| Formula | System | Theory | Remark | Result |
|---|---|---|---|---|
| lone scandium (Sc) atom on free-standing monolayer hexagonal BN with a single B vacancy whose 3 surrounding atoms are O-substituted | adsorption geometry, 71-atom sheet under periodic boundary conditions | HSE06+rVV10 on r2SCAN+rVV10 geometries | - | highest filled level relative to the vacuum (on the atom's side) -2.80 eV; lowest empty level relative to the vacuum (on the atom's side) -1.49 eV |
| one Ti atom on free-standing monolayer 1H-MoSe2 with two Se vacancies, one in each face and as close as they can be | where it lands, in a periodic sheet of 79 atoms | HSE06+rVV10 on r2SCAN+rVV10 geometries | - | highest filled level relative to the vacuum (on the atom's side) -5.51 eV; lowest empty level relative to the vacuum (on the atom's side) -3.92 eV |
| single W atom on freestanding monolayer 1H-MoS2 with one Mo and its six coordinating S atoms removed | adsorption geometry, 74-atom sheet under periodic boundary conditions | r2SCAN+rVV10 | - | highest filled level relative to the vacuum (on the atom's side) -5.78 eV; lowest empty level relative to the vacuum (on the atom's side) -5.42 eV |
| Ag on free-standing pristine 1L 1H-MoS2 under +6% biaxial strain (tensile) | adsorption geometry, 81-atom sheet under periodic boundary conditions | HSE06+rVV10 on r2SCAN+rVV10 geometries | the spin state depends on the k-mesh | highest filled level relative to the vacuum (on the atom's side) -5.32 eV; lowest empty level relative to the vacuum (on the atom's side) -4.87 eV |
| lone manganese atom on a free-standing one-layer 1T-PtSe2 membrane with one missing Se atom in the top face | adsorbed from above, 47-atom sheet supercell | r2SCAN+rVV10 | - | highest filled level relative to the vacuum (on the atom's side) -5.59 eV; lowest empty level relative to the vacuum (on the atom's side) -4.41 eV |
| isolated Fe atom on a suspended pristine 1H-MoS2 monolayer | adsorption geometry, 81-atom sheet under periodic boundary conditions | r2SCAN+rVV10 | - | highest filled level relative to the vacuum (on the atom's side) -5.04 eV; lowest empty level relative to the vacuum (on the atom's side) -4.15 eV |
| one Zr atom on free-standing single-layer h-BN with a one-ring hole of six atoms, mono-H-terminated at its 6 rim atoms | adsorption geometry, 72-atom sheet under periodic boundary conditions | r2SCAN+rVV10 | - | highest filled level relative to the vacuum (on the atom's side) -3.39 eV; lowest empty level relative to the vacuum (on the atom's side) -2.18 eV |
| one Na atom on free-standing pristine monolayer 1H-WS2 | where it lands, in a periodic sheet of 81 atoms | HSE06+rVV10 on r2SCAN+rVV10 geometries | the spin state depends on the k-mesh | highest filled level relative to the vacuum (on the atom's side) -3.27 eV; lowest empty level relative to the vacuum (on the atom's side) -3.03 eV |
| one Cu atom on free-standing monolayer InSe with one Se vacancy in the upper face | where it lands from above, in a periodic sheet of 63 atoms | HSE06+rVV10 on r2SCAN+rVV10 geometries | - | highest filled level relative to the vacuum (on the atom's side) -5.47 eV; lowest empty level relative to the vacuum (on the atom's side) -4.75 eV |
| one Sn atom on a free-standing 1H-WS2 monolayer with an S tetravacancy, two adjacent sites vacant in both the top and bottom faces | adsorption geometry, 77-atom sheet under periodic boundary conditions | r2SCAN+rVV10 | - | highest filled level relative to the vacuum (on the atom's side) -5.62 eV; lowest empty level relative to the vacuum (on the atom's side) -4.90 eV |
| lone lithium atom on a free-standing one-layer 1T-ZrS2 membrane with one missing S atom in the top face | adsorbed from above, 47-atom sheet supercell | HSE06+rVV10 on r2SCAN+rVV10 geometries | the spin state depends on the k-mesh | highest filled level relative to the vacuum (on the atom's side) -4.85 eV; lowest empty level relative to the vacuum (on the atom's side) -4.56 eV |
| one Ir atom on free-standing monolayer 1H-MoS2 with one S vacancy in the upper face, at 2% biaxial tension | where it lands from above, in a periodic sheet of 80 atoms | HSE06+rVV10 on r2SCAN+rVV10 geometries | - | highest filled level relative to the vacuum (on the atom's side) -6.09 eV; lowest empty level relative to the vacuum (on the atom's side) -4.85 eV |
| single Sr atom on suspended h-BN monolayer with a tetravacancy centred on one N whose 6 edge atoms are substituted by O | adsorption geometry, 68-atom sheet under periodic boundary conditions | HSE06+rVV10 on r2SCAN+rVV10 geometries | - | highest filled level relative to the vacuum (on the atom's side) -2.32 eV; lowest empty level relative to the vacuum (on the atom's side) -1.49 eV |
| one Ru atom on free-standing monolayer 1H-WS2 with a vacancy of one W and all its six S neighbours | where it lands, in a periodic sheet of 74 atoms | r2SCAN+rVV10 | - | highest filled level relative to the vacuum (on the atom's side) -5.68 eV; lowest empty level relative to the vacuum (on the atom's side) -5.41 eV |
| one Cr atom on free-standing pristine monolayer 1H-WS2 | where it lands, in a periodic sheet of 81 atoms | HSE06+rVV10 on r2SCAN+rVV10 geometries | - | highest filled level relative to the vacuum (on the atom's side) -4.11 eV; lowest empty level relative to the vacuum (on the atom's side) -3.73 eV |
| free-standing monolayer 1H-MoSe2 with one Mo vacancy | 80-atom supercell of the sheet | HSE06+rVV10 on r2SCAN+rVV10 geometries | - | highest filled level relative to the vacuum -5.62 eV; lowest empty level relative to the vacuum -4.79 eV |